Computed values

| Compound | Symmetry | Method | Lowest zone-centre optic mode frequency (negative when imaginary) [1/cm] |
|---|---|---|---|
| Sn5S7Se3 | Cm | PET-OMAD-S+D3(BJ) (machine-learned potential) | 37.29 |